DFT results

Crystal  Case  Method  Remark  Result
Sc substituting for one Ni atom in the outermost layer of the ferromagnetic Ni(111) surface  -  rev-vdW-DF2  this method missed its lab check on pure metals  substitution energy ΔE_sub (Sc source: solid Sc, Ni sink: bulk ferromagnetic Ni) -1.93 eV; segregation energy relative to the equivalent site 4.0 Å below the surface (negative if this site is favored) -0.89 eV
substitutional Rh at the Ru site 4.2 Å below the Al/Ru-terminated RuAl(110) surface  -  rev-vdW-DF2  this method missed its lab check on pure metals  substitutional energy of Rh at the Ru site (μ_Rh and μ_Ru from the pure solids) -1.00 eV
Sn on one Ti site 2.2 Å below the TiN(100) surface  -  BEEF-vdW on rescaled rev-vdW-DF2 geometries  the same calculation in rev-vdW-DF2 missed its lab check on pure metals  ΔE_sub for host + α-Sn(s) → Sn-substituted host + Ti(s) 7.17 eV; segregation energy relative to the equivalent site 4.2 Å below the surface (negative if this site is favored) 0.36 eV
Ag on one Si site 5.4 Å below the Si-terminated C49-TiSi₂(021) surface  a shortest, c intermediate, b longest axis  r2SCAN+rVV10 on rescaled rev-vdW-DF2 geometries  the same calculation in rev-vdW-DF2 missed its lab check on pure metals; the real surface would probably be partly covered by its own adatoms  substitutional energy of Ag at the Si site (μ_Ag and μ_Si from the pure solids) 1.74 eV
single Zn-for-Si substitution in the surface plane of TiSi(210) with mixed Si/Ti termination  b < c < a setting  RPBE on rescaled rev-vdW-DF2 geometries  the same calculation in rev-vdW-DF2 missed its lab check on pure metals  substitutional energy of Zn at the Si site (μ_Zn and μ_Si from the pure solids) 1.46 eV; segregation energy relative to the equivalent site 5.0 Å below the surface (negative if this site is favored) 0.27 eV
Rh in place of one Ru atom 2.3 Å below the Ru(10-11) surface  -  rev-vdW-DF2  this method missed its lab check on pure metals  substitutional energy of Rh at the Ru site (μ_Rh and μ_Ru from the pure solids) 0.14 eV; segregation energy relative to the equivalent site 4.4 Å below the surface (negative if this site is favored) 0.16 eV